We ran r2SCAN on ZrMn₃B₂ [No. 191] and found that its ε1 at 633 nm is 3.3 and its imaginary part of the dielectric function at 633 nm is 21.